Relaxed structures from a DFT study of interstitial C near the interface of Al2O3 on 4H-SiC(0001)

They can include metastable forms and reference structures, such as a clean host or a free molecule. Learned potentials proposed many of the starting structures, and made any amorphous part.

A periodic cell (Al50C76H4O81Si75, charge +1, net moment 1 μB), relaxed in r2SCAN:
286
Lattice="11.0974 0 0 -0.4268 11.0892 0 0.2194 0.2714 24.2736" pbc="T T T"
C 4.25 4.322 0.006
C 8.162 0.761 0.117
C 6.501 6.616 0.132
C 10.311 3.043 0.211
C 7.301 3.707 0.201
Si 4.662 6.127 0.173
C 0.412 8.169 0.201
C 5.571 9.589 0.155
C 0.043 0.05 0.282
C 5.164 1.475 0.308
C 8.654 8.873 0.259
C 2.574 10.425 0.252
C 2.196 2.292 0.355
C 1.272 5.194 0.359
C 9.435 5.94 0.436
Si 6.473 0.226 0.797
Si 8.594 2.482 0.785
Si 5.597 3.236 0.804
Si 1.691 6.973 0.816
Si 6.862 8.364 0.774
Si 3.913 9.122 0.835
Si 8.986 10.646 0.848
Si 0.443 1.801 0.874
Si 7.705 5.399 0.894
Si 0.861 9.856 0.871
Si 3.479 1.026 0.957
Si 2.631 4.02 0.955
Si 10.687 4.7 1.044
Si 9.893 7.662 0.986
C 4.661 6.372 1.889
C 6.463 0.259 2.722
C 8.596 2.491 2.725
C 5.592 3.246 2.74
C 6.893 8.402 2.725
C 3.465 1.028 2.81
C 0.49 1.772 2.772
C 2.638 4.005 2.824
C 7.714 5.439 2.8
C 1.77 6.935 2.757
C 9.873 7.675 2.844
C 3.885 9.15 2.752
C 0.915 9.889 2.77
C 9.023 10.637 2.752
C 10.72 4.711 2.878
C 4.814 6.205 3.173
Si 1.753 0.524 3.416
Si 9.868 1.274 3.397
Si 6.891 1.988 3.364
Si 3.914 2.753 3.44
Si 9.003 4.202 3.439
Si 8.155 7.174 3.43
Si 2.188 8.663 3.418
Si 10.299 9.411 3.421
Si 7.324 10.137 3.384
Si 4.332 10.88 3.401
Si 0.91 3.476 3.455
Si 6.1 4.864 3.531
Si 2.947 5.699 3.519
Si 0.055 6.452 3.458
Si 5.211 8.039 3.505
C 1.764 0.531 5.307
C 9.876 1.279 5.298
C 6.886 2.003 5.279
C 3.911 2.755 5.325
C 0.925 3.486 5.333
C 9.019 4.222 5.327
C 0.068 6.451 5.338
C 8.16 7.186 5.324
C 2.2 8.663 5.315
C 10.305 9.415 5.309
C 7.321 10.141 5.288
C 4.327 10.883 5.297
C 6.056 4.947 5.385
C 3.041 5.715 5.371
C 5.197 7.97 5.375
Si 6.464 0.278 5.925
Si 3.472 1.023 5.938
Si 0.486 1.759 5.946
Si 8.587 2.498 5.939
Si 9.875 7.69 5.945
Si 0.914 9.897 5.945
Si 9.023 10.645 5.932
Si 5.621 3.224 5.971
Si 2.626 3.971 5.974
Si 10.733 4.719 5.957
Si 7.76 5.461 5.978
Si 4.772 6.214 5.979
Si 1.76 6.956 5.982
Si 6.906 8.435 5.976
Si 3.896 9.178 5.975
C 6.454 0.278 7.811
C 3.474 1.027 7.821
C 0.491 1.762 7.827
C 8.582 2.503 7.826
C 5.62 3.243 7.842
C 2.629 3.983 7.846
C 10.732 4.721 7.837
C 7.757 5.473 7.844
C 9.879 7.693 7.821
C 6.892 8.424 7.849
C 0.919 9.891 7.828
C 9.018 10.645 7.816
C 4.762 6.21 7.851
C 1.77 6.939 7.854
C 3.893 9.167 7.855
Si 8.15 0.773 8.455
Si 5.184 1.517 8.454
Si 2.201 2.257 8.469
Si 10.295 2.987 8.453
Si 7.326 3.759 8.483
Si 4.339 4.478 8.474
Si 1.342 5.209 8.481
Si 9.459 5.975 8.473
Si 6.478 6.695 8.495
Si 3.476 7.439 8.491
Si 0.484 8.168 8.476
Si 8.596 8.921 8.47
Si 5.608 9.65 8.49
Si 2.615 10.403 8.482
Si 10.732 11.12 8.452
C 8.126 0.77 10.348
C 5.184 1.536 10.32
C 10.28 2.977 10.334
C 9.472 5.993 10.338
C 8.587 8.928 10.342
C 10.736 11.108 10.333
C 2.207 2.268 10.374
C 7.331 3.784 10.391
C 4.337 4.477 10.361
C 1.341 5.196 10.377
C 6.478 6.689 10.375
C 3.467 7.432 10.383
C 0.493 8.155 10.366
C 5.594 9.643 10.391
C 2.616 10.414 10.381
Si 0.483 1.752 10.923
Si 8.562 2.491 10.916
Si 5.629 3.254 10.947
Si 9.005 10.649 10.929
Si 6.414 0.283 11.005
Si 3.495 1.055 10.983
Si 2.631 3.992 10.969
Si 10.705 4.718 10.961
Si 4.773 6.207 10.981
Si 1.76 6.909 10.989
Si 9.87 7.713 10.988
Si 6.885 8.413 11.023
Si 3.885 9.156 10.988
Si 0.913 9.876 10.974
Si 7.802 5.527 11.059
H 0.512 1.705 12.397
O 10.609 4.672 12.543
H 4.738 6.178 12.472
O 6.186 0.336 12.632
O 8.433 2.436 12.573
O 5.61 3.193 12.615
O 2.77 4.011 12.646
O 9.76 7.893 12.639
O 6.919 8.276 12.62
O 3.756 9.251 12.639
O 0.889 9.683 12.617
O 9.079 10.74 12.561
O 3.634 1.147 12.658
O 8.034 5.682 12.69
O 1.835 6.863 12.651
Al 4.252 10.829 13.495
Al 4.004 2.908 13.586
Al 8.132 7.434 13.578
Al 9.354 4.147 13.664
Al 2.004 8.492 13.699
Al 10.176 9.45 13.709
Al 9.57 1.07 13.758
Al 6.909 2.376 13.77
Al 2.551 5.445 13.936
O 10.325 2.65 14.132
O 10.499 11.148 14.41
O 7.967 1.044 14.615
O 7.741 3.782 14.604
O 8.702 8.927 14.623
O 2.71 10.161 14.62
O 5.143 1.962 14.65
O 3.936 4.42 14.731
O 2.872 7.11 14.742
O 0.467 8.754 14.793
O 2.05 1.733 14.872
Al 1.111 11.107 14.873
Al 0.705 2.843 15.049
O 1.264 4.587 14.966
O 9.759 5.274 15.046
O 5.149 10.473 15.148
O 7.609 6.84 15.243
Al 7.929 5.157 15.729
Al 6.685 11.193 15.776
Al 0.132 5.528 15.977
Al 3.822 9.631 16.079
Al 8.136 8.401 16.218
Al 4.741 1.396 16.258
Al 4.443 4.428 16.415
Al 2.844 7.185 16.498
O 10.944 2.418 16.618
Al 0.369 8.636 16.614
O 0.592 10.714 16.61
O 0.982 6.909 16.657
O 6.233 4.414 16.756
O 4.536 8.015 16.807
O 6.4 1.39 16.899
O 2.321 8.907 16.895
O 7.37 10.03 16.893
O 3.47 11.14 17.043
O 4.056 2.807 17.125
O 9.691 8.465 17.148
O 8.881 5.082 17.308
O 3.256 5.559 17.275
Al 0.218 0.975 17.544
O 0.332 4.722 17.63
Al 6.844 2.966 17.672
Al 10.021 3.592 17.734
O 7.289 7.462 17.714
Al 1.906 10.494 17.863
O 8.518 2.636 18.07
Al 5.624 7.792 18.189
Al 8.655 6.504 18.34
O 1.827 1.167 18.358
Al 1.863 5.195 18.396
O 9.652 11.241 18.536
Al 3.279 2.157 18.565
O 0.558 9.097 18.585
Al 7.107 10.335 18.665
O 5.528 9.506 18.852
Al 9.878 9.104 18.959
O 10.611 2.637 19.22
O 2.379 3.593 19.202
O 6.163 3.465 19.345
O 4.615 1.211 19.418
Al 9.139 1.484 19.386
O 9.829 7.263 19.411
O 2.618 10.123 19.416
O 5.371 6.465 19.499
O 7.358 0.829 19.553
O 8.168 9.323 19.596
Al 4.284 10.497 19.609
O 8.149 5.515 19.743
O 1.656 6.452 19.675
Al 1.747 8.413 19.763
Al 6.486 5.119 19.91
Al 1.003 2.841 20.073
Al 5.932 2.027 20.41
O 3.41 8.179 20.411
Al 9.433 6.288 20.893
O 10.181 9.723 20.942
O 1.477 1.363 21.015
Al 4.367 6.911 20.982
O 9.595 1.185 21.2
O 0.668 4.175 21.17
Al 1.469 5.822 21.412
O 1.324 9.046 21.434
Al 8.509 9.206 21.385
O 4.518 10.352 21.385
Al 11.126 0.278 21.474
O 4.368 2.509 21.552
O 3.395 5.48 21.561
O 8.266 7.421 21.637
O 6.463 5.146 21.75
O 10.992 6.827 21.745
O 7.174 2.333 21.791
O 5.642 7.856 21.892
Al 2.98 9.405 21.866
O 9.238 4.686 22.011
O 7.255 10.361 21.956
Al 2.939 1.409 22.09
Al 8.24 0.946 22.371
Al 7.647 3.949 22.5
Al 3.855 3.994 22.502
Al 6.901 6.785 22.472
Al -0.014 8.517 22.508
Al 5.734 9.611 22.45
Al 10.832 4.176 22.713
O 3.266 8.066 22.924
O 2.731 10.941 22.993
O 0.379 0.305 23.13
O 2.536 2.77 23.146
O 9.342 9.113 23.115
O 1.222 5.228 23.206
H 5.357 1.746 23.487
H 9.7 6.259 23.621
C 3.579 7.756 24.269

A periodic cell (Al50C76H4O81Si75, charge +1, net moment 1 μB), relaxed in r2SCAN:
286
Lattice="11.0974 0 0 -0.4268 11.0892 0 0.2194 0.2714 24.2736" pbc="T T T"
C 5.148 1.355 0.011
C 7.382 3.728 0.024
C 4.241 4.445 0.027
C 8.177 0.761 0.095
C 10.34 3.051 0.202
Si 5.628 3.158 0.186
C 6.48 6.622 0.197
C 0.435 8.178 0.201
C 5.586 9.58 0.174
C 0.055 0.063 0.286
C 3.428 7.484 0.276
C 8.672 8.882 0.255
C 2.583 10.448 0.281
C 2.215 2.305 0.363
C 1.301 5.208 0.376
C 9.454 5.945 0.415
Si 6.486 0.223 0.749
Si 8.609 2.487 0.725
Si 4.745 6.161 0.735
Si 6.888 8.364 0.782
Si 8.997 10.652 0.844
Si 3.512 1.058 0.944
Si 0.46 1.809 0.883
Si 7.716 5.41 0.857
Si 1.701 6.989 0.864
Si 3.918 9.179 0.897
Si 0.868 9.868 0.878
Si 2.647 4.014 0.986
Si 10.704 4.711 1.038
Si 9.91 7.669 0.977
C 5.364 3.063 1.9
C 6.443 0.298 2.7
C 8.571 2.515 2.697
C 4.732 6.189 2.706
C 6.893 8.415 2.707
C 9.008 10.65 2.747
C 3.471 1.041 2.817
C 0.48 1.785 2.778
C 7.718 5.441 2.767
C 1.747 6.942 2.776
C 9.874 7.684 2.834
C 3.88 9.187 2.775
C 0.902 9.9 2.772
C 2.615 3.998 2.85
C 10.705 4.721 2.873
C 5.555 3.304 3.168
Si 1.74 0.527 3.416
Si 9.859 1.284 3.387
Si 6.959 1.942 3.444
Si 8.986 4.22 3.434
Si 3.036 5.736 3.432
Si 8.158 7.19 3.401
Si 5.17 7.934 3.36
Si 2.175 8.669 3.415
Si 10.286 9.42 3.417
Si 7.303 10.139 3.367
Si 4.326 10.891 3.423
Si 0.89 3.497 3.463
Si 6.048 5.095 3.503
Si 0.052 6.458 3.462
Si 3.789 2.733 3.568
C 1.743 0.538 5.308
C 9.852 1.292 5.29
C 6.873 2.009 5.319
C 0.892 3.499 5.34
C 8.987 4.235 5.322
C 3.033 5.724 5.326
C 0.045 6.458 5.337
C 8.146 7.195 5.297
C 5.16 7.937 5.274
C 2.174 8.672 5.308
C 10.282 9.425 5.304
C 7.29 10.15 5.272
C 4.309 10.897 5.31
C 3.843 2.752 5.413
C 6.011 5.015 5.362
Si 6.44 0.276 5.942
Si 0.465 1.77 5.944
Si 9.855 7.698 5.936
Si 6.864 8.427 5.924
Si 3.881 9.166 5.935
Si 0.893 9.901 5.94
Si 8.997 10.652 5.922
Si 3.44 1.016 5.974
Si 8.58 2.515 5.954
Si 5.585 3.264 5.962
Si 2.583 4.008 5.988
Si 10.704 4.733 5.957
Si 7.729 5.485 5.965
Si 4.727 6.235 5.968
Si 1.75 6.952 5.959
C 6.435 0.287 7.816
C 3.45 1.028 7.841
C 0.47 1.77 7.825
C 8.564 2.515 7.832
C 5.6 3.264 7.834
C 10.707 4.731 7.837
C 7.731 5.484 7.833
C 4.733 6.224 7.844
C 1.748 6.946 7.84
C 9.854 7.701 7.811
C 6.861 8.43 7.812
C 3.878 9.167 7.828
C 0.898 9.898 7.822
C 8.995 10.655 7.805
C 2.598 4.002 7.857
Si 8.567 8.928 8.45
Si 10.713 11.126 8.445
Si 8.132 0.782 8.455
Si 5.165 1.531 8.451
Si 2.179 2.268 8.472
Si 10.277 2.998 8.455
Si 7.305 3.774 8.481
Si 4.314 4.495 8.471
Si 1.315 5.224 8.485
Si 9.434 5.985 8.466
Si 6.45 6.707 8.479
Si 3.451 7.447 8.48
Si 0.462 8.173 8.464
Si 5.585 9.653 8.477
Si 2.598 10.4 8.476
C 8.111 0.779 10.345
C 5.168 1.548 10.315
C 10.264 2.985 10.332
C 9.449 6 10.331
C 8.563 8.936 10.326
C 10.718 11.114 10.326
C 2.188 2.275 10.375
C 7.314 3.795 10.388
C 4.318 4.486 10.358
C 1.319 5.205 10.38
C 6.456 6.701 10.362
C 3.444 7.441 10.373
C 0.472 8.161 10.355
C 5.575 9.65 10.378
C 2.6 10.416 10.374
Si 0.464 1.757 10.921
Si 8.546 2.501 10.914
Si 5.612 3.264 10.944
Si 8.989 10.654 10.922
Si 6.398 0.29 10.994
Si 3.479 1.06 10.976
Si 2.613 4 10.967
Si 10.683 4.727 10.959
Si 4.753 6.218 10.972
Si 1.739 6.919 10.985
Si 9.849 7.722 10.975
Si 6.865 8.422 11.014
Si 3.868 9.16 10.979
Si 0.896 9.879 10.965
Si 7.779 5.54 11.053
H 0.491 1.706 12.395
O 10.584 4.673 12.54
H 4.721 6.193 12.463
O 6.177 0.341 12.622
O 3.625 1.149 12.65
O 8.428 2.445 12.571
O 5.6 3.197 12.611
O 2.76 4.015 12.644
O 1.82 6.871 12.646
O 9.743 7.901 12.626
O 6.905 8.292 12.612
O 3.749 9.252 12.63
O 0.878 9.685 12.608
O 9.071 10.741 12.554
O 8.002 5.703 12.682
Al 4.247 10.83 13.488
Al 3.996 2.902 13.581
Al 8.115 7.441 13.568
Al 9.351 4.127 13.669
Al 2.003 8.49 13.688
Al 10.175 9.446 13.7
Al 9.569 1.061 13.758
Al 6.902 2.372 13.765
Al 2.551 5.439 13.934
O 10.324 2.64 14.14
O 10.499 11.142 14.406
O 7.966 1.037 14.609
O 5.143 1.955 14.639
O 7.737 3.779 14.601
O 8.699 8.931 14.62
O 2.712 10.163 14.606
O 3.934 4.409 14.728
O 2.88 7.103 14.729
O 0.466 8.748 14.779
O 2.052 1.728 14.864
Al 1.113 11.102 14.866
O 1.262 4.58 14.961
O 9.758 5.262 15.044
Al 0.708 2.835 15.05
O 5.153 10.472 15.141
O 7.615 6.84 15.241
Al 7.933 5.156 15.726
Al 6.693 11.183 15.776
Al 0.131 5.52 15.973
Al 3.824 9.63 16.067
Al 4.752 1.386 16.246
Al 8.149 8.398 16.216
Al 4.45 4.417 16.409
Al 2.85 7.179 16.486
O 10.965 2.406 16.628
O 0.986 6.901 16.643
Al 0.381 8.627 16.6
O 0.601 10.702 16.604
O 6.243 4.411 16.749
O 4.54 8.021 16.807
O 6.41 1.387 16.89
O 2.318 8.898 16.856
O 7.371 10.021 16.9
O 3.471 11.14 17.027
O 4.073 2.793 17.124
O 9.707 8.463 17.147
O 8.889 5.075 17.308
O 3.267 5.554 17.259
Al 0.238 0.957 17.546
O 0.34 4.72 17.629
Al 6.861 2.961 17.66
Al 10.037 3.584 17.741
O 7.304 7.459 17.71
Al 1.921 10.463 17.854
O 8.534 2.628 18.069
Al 5.639 7.792 18.177
Al 8.672 6.502 18.336
O 1.843 1.129 18.376
Al 1.878 5.191 18.384
O 9.67 11.227 18.537
Al 3.293 2.13 18.556
O 0.583 9.098 18.608
Al 7.121 10.315 18.678
O 5.545 9.483 18.886
Al 9.903 9.1 18.963
O 10.626 2.634 19.233
O 2.393 3.575 19.169
O 6.172 3.469 19.326
Al 9.155 1.468 19.382
O 9.847 7.261 19.408
O 2.69 10.022 19.356
O 7.374 0.814 19.544
O 4.613 1.187 19.454
O 5.367 6.466 19.475
O 1.686 6.467 19.647
O 8.192 9.307 19.607
O 8.157 5.525 19.739
Al 4.31 10.471 19.667
Al 1.784 8.435 19.812
Al 6.493 5.131 19.883
Al 1.036 2.825 20.066
Al 5.929 2.051 20.406
O 3.389 8.142 20.59
Al 9.47 6.298 20.89
O 1.512 1.352 21.02
Al 4.439 6.896 21.003
O 10.212 9.696 20.953
O 9.621 1.158 21.188
O 0.763 4.165 21.172
Al 1.513 5.837 21.382
Al 8.523 9.177 21.397
O 4.516 10.33 21.438
Al 11.157 0.261 21.478
O 3.408 5.492 21.52
O 1.373 9.083 21.511
O 4.372 2.571 21.55
O 7.223 2.342 21.736
O 6.499 5.144 21.724
O -0.049 6.842 21.729
O 8.308 7.384 21.706
O 5.738 7.863 21.828
O 9.358 4.681 21.919
Al 3.029 9.32 22.032
O 7.268 10.345 21.96
Al 2.971 1.411 22.102
Al 8.258 0.929 22.344
Al 7.774 3.968 22.346
Al 3.804 4.059 22.508
Al 6.897 6.767 22.534
Al 0.001 8.523 22.515
Al 5.755 9.575 22.471
Al 10.918 4.174 22.705
O 2.736 10.935 23.031
O 0.388 0.353 23.136
O 3.536 8.039 23.126
O 9.369 9.139 23.116
O 2.56 2.781 23.158
O 1.284 5.238 23.21
H 5.278 1.238 23.269
H 9.732 6.26 23.599

A periodic cell (Al50C76H4O81Si75, charge +2), relaxed in r2SCAN:
286
Lattice="11.0974 0 0 -0.4268 11.0892 0 0.2194 0.2714 24.2736" pbc="T T T"
C 8.205 0.797 0.131
C 4.349 4.274 0.094
C 6.605 6.638 0.061
C 5.59 9.612 0.118
C 10.371 3.105 0.217
C 7.358 3.736 0.195
C 0.464 8.197 0.237
C 8.709 8.928 0.229
C 0.045 0.135 0.275
C 5.217 1.488 0.338
C 1.345 5.26 0.343
C 2.623 10.504 0.267
C 2.243 2.341 0.363
C 9.508 5.987 0.413
Si 6.901 8.396 0.729
Si 6.522 0.263 0.798
Si 8.646 2.521 0.785
Si 5.675 3.216 0.848
Si 0.891 9.939 0.829
Si 0.486 1.856 0.893
Si 7.779 5.438 0.858
Si 3.962 9.344 0.917
Si 9.017 10.697 0.875
Si 3.52 1.089 0.998
Si 2.684 4.058 0.963
Si 10.739 4.746 1.049
Si 1.613 6.998 0.965
C 3.458 7.496 0.954
Si 9.913 7.707 0.996
C 4.263 6.702 1.607
C 6.473 0.312 2.728
C 8.612 2.543 2.72
C 5.611 3.295 2.747
C 6.887 8.452 2.689
C 0.906 9.967 2.747
C 3.474 1.111 2.841
C 0.5 1.836 2.784
C 2.632 4.077 2.829
C 7.728 5.504 2.755
C 1.701 7.003 2.85
C 9.862 7.735 2.844
C 3.885 9.271 2.807
C 9.019 10.684 2.766
C 10.723 4.772 2.881
C 4.698 6.305 2.862
Si 1.757 0.593 3.425
Si 9.875 1.325 3.402
Si 6.908 2.047 3.372
Si 3.916 2.829 3.448
Si 8.998 4.254 3.427
Si 6.047 4.999 3.394
Si 8.145 7.232 3.41
Si 2.162 8.751 3.445
Si 10.297 9.471 3.424
Si 7.321 10.187 3.387
Si 4.344 10.982 3.443
Si 0.911 3.536 3.467
Si 2.934 5.775 3.53
Si 0.01 6.504 3.505
Si 5.199 8.097 3.465
C 1.758 0.582 5.312
C 9.869 1.327 5.298
C 6.881 2.056 5.277
C 3.898 2.815 5.326
C 0.911 3.54 5.34
C 9 4.274 5.313
C 6.013 5.031 5.282
C 8.147 7.24 5.302
C 5.175 7.998 5.326
C 2.183 8.724 5.327
C 10.299 9.464 5.31
C 7.308 10.185 5.286
C 4.325 10.945 5.319
C 3.024 5.771 5.37
C 0.04 6.499 5.364
Si 6.462 0.333 5.933
Si 3.463 1.082 5.944
Si 0.477 1.808 5.948
Si 8.579 2.547 5.936
Si 5.611 3.297 5.932
Si 7.726 5.515 5.936
Si 9.013 10.691 5.931
Si 2.611 4.027 5.976
Si 10.711 4.764 5.964
Si 4.75 6.261 5.956
Si 1.742 7.006 5.987
Si 9.855 7.743 5.951
Si 6.889 8.477 5.957
Si 3.886 9.227 5.964
Si 0.901 9.953 5.955
C 6.448 0.324 7.812
C 3.463 1.073 7.82
C 0.48 1.803 7.826
C 8.573 2.545 7.82
C 5.612 3.298 7.813
C 2.614 4.028 7.845
C 10.715 4.76 7.837
C 7.733 5.515 7.812
C 4.749 6.254 7.831
C 9.86 7.737 7.821
C 6.872 8.466 7.832
C 3.888 9.208 7.844
C 0.907 9.935 7.832
C 9.007 10.686 7.814
C 1.755 6.984 7.855
Si 5.177 1.566 8.439
Si 10.284 3.025 8.45
Si 8.142 0.815 8.453
Si 2.189 2.299 8.464
Si 7.314 3.803 8.464
Si 4.329 4.522 8.458
Si 1.325 5.25 8.479
Si 9.437 6.012 8.459
Si 6.461 6.736 8.477
Si 3.465 7.481 8.482
Si 0.468 8.211 8.477
Si 8.578 8.961 8.463
Si 5.597 9.694 8.487
Si 2.607 10.444 8.476
Si 10.721 11.162 8.453
C 8.119 0.801 10.347
C 5.174 1.572 10.309
C 10.271 3.005 10.325
C 4.328 4.511 10.347
C 9.453 6.02 10.327
C 8.571 8.959 10.335
C 10.725 11.141 10.334
C 2.195 2.299 10.364
C 7.322 3.816 10.374
C 1.325 5.227 10.375
C 6.463 6.725 10.357
C 3.456 7.469 10.375
C 0.479 8.19 10.367
C 5.585 9.681 10.393
C 2.608 10.446 10.375
Si 0.474 1.785 10.92
Si 8.556 2.522 10.902
Si 5.622 3.287 10.927
Si 2.622 4.021 10.95
Si 8.997 10.674 10.921
Si 6.405 0.321 11
Si 3.482 1.086 10.97
Si 10.685 4.744 10.955
Si 7.781 5.556 11.042
Si 4.762 6.24 10.969
Si 1.748 6.941 10.976
Si 9.853 7.739 10.974
Si 6.872 8.443 11.021
Si 3.876 9.191 10.986
Si 0.905 9.91 10.978
H 0.513 1.732 12.394
O 10.568 4.665 12.536
H 4.729 6.207 12.461
O 6.183 0.392 12.641
O 3.617 1.17 12.65
O 8.434 2.453 12.562
O 5.612 3.197 12.597
O 2.772 4.014 12.623
O 1.832 6.884 12.637
O 9.739 7.897 12.626
O 6.906 8.299 12.619
O 3.752 9.29 12.642
O 0.897 9.722 12.625
O 9.078 10.734 12.558
O 7.984 5.703 12.674
Al 4.036 2.906 13.544
Al 4.231 10.871 13.511
Al 9.331 4.07 13.641
Al 8.099 7.405 13.564
Al 6.887 2.313 13.728
Al 2.02 8.473 13.681
Al 10.125 9.43 13.688
Al 9.563 1.03 13.777
Al 2.55 5.404 13.922
O 10.322 2.602 14.132
O 10.435 11.086 14.477
O 7.956 1.009 14.605
O 5.116 1.909 14.635
O 7.708 3.728 14.575
O 8.683 8.878 14.632
O 3.935 4.368 14.699
O 2.712 10.101 14.669
O 2.837 7.058 14.751
O 0.459 8.761 14.754
O 1.259 4.51 14.92
Al 1.059 10.956 14.892
O 1.995 1.578 14.952
Al 0.709 2.753 15.041
O 9.72 5.215 15.019
O 7.59 6.795 15.245
O 5.092 10.522 15.218
Al 7.903 5.095 15.689
Al 6.69 11.184 15.788
Al 0.109 5.451 15.906
Al 3.788 9.555 16.126
Al 4.739 1.247 16.238
Al 8.094 8.357 16.216
Al 4.432 4.297 16.375
Al 2.803 7.096 16.511
Al 0.313 8.579 16.544
O 10.944 2.323 16.613
O 0.887 6.861 16.613
O 6.201 4.337 16.748
O 0.567 10.539 16.668
O 4.499 7.947 16.817
O 6.394 1.351 16.918
O 2.272 8.798 16.924
O 7.351 9.994 16.886
O 4.003 2.67 17.074
O 3.234 5.432 17.197
O 9.646 8.472 17.189
O 3.511 11.002 17.216
O 8.831 4.977 17.286
Al 0.288 0.898 17.494
O 0.331 4.614 17.515
Al 6.843 2.932 17.694
Al 10.026 3.508 17.714
O 7.241 7.407 17.706
Al 1.862 10.228 18.013
O 8.519 2.581 18.104
Al 5.577 7.738 18.21
Al 1.897 4.91 18.275
Al 8.575 6.396 18.277
O 1.825 0.926 18.419
O 9.635 11.247 18.445
Al 3.248 1.987 18.519
Al 7.047 10.309 18.645
O 0.467 8.952 18.686
O 5.498 9.462 18.826
Al 9.797 9.476 18.838
O 2.351 3.402 19.137
O 10.64 2.637 19.239
O 9.985 6.802 19.29
Al 9.175 1.47 19.423
O 6.144 3.462 19.358
O 4.616 1.231 19.456
O 1.647 6.129 19.513
O 8.137 9.263 19.517
O 2.712 9.915 19.536
Al 4.316 10.561 19.494
O 7.338 0.788 19.556
O 5.213 6.515 19.567
Al 0.494 7.435 19.604
O 7.975 5.563 19.726
Al 6.316 5.136 19.933
Al 1.006 2.817 20.168
Al 5.988 2.03 20.441
O 10.149 9.707 20.748
Al 9.339 6.126 20.831
O 9.721 1.084 21.129
O 1.606 1.372 21.067
O 0.768 4.208 21.209
O 2.775 7.707 21.195
Al 4.352 6.907 21.262
Al 8.528 9.23 21.323
Al 2.694 9.456 21.255
O 4.393 10.224 21.296
O 3.498 5.211 21.401
Al 1.78 5.877 21.383
O 0.165 7.108 21.422
Al -0.147 11.191 21.533
O 4.534 2.468 21.642
O 8.436 7.418 21.605
O 5.872 8.067 21.602
O 7.326 2.362 21.756
O 6.492 5.199 21.777
O 1.132 9.823 21.917
O 7.301 10.413 21.947
O 9.323 4.714 21.986
Al 3.056 1.463 22.144
Al 8.426 0.958 22.372
Al 6.956 6.915 22.369
Al 5.721 9.691 22.364
Al 3.99 3.958 22.538
Al 7.694 3.977 22.495
Al 0.062 8.567 22.588
Al 10.95 4.214 22.722
O 4.309 6.953 23.053
O 9.428 9.166 23.074
O 2.96 11.158 23.135
O 11.139 0.637 23.162
O 2.589 2.861 23.156
O 1.219 5.445 23.189
H 5.398 1.774 23.521
H 9.759 6.308 23.596
Si 5.117 6.248 24.218
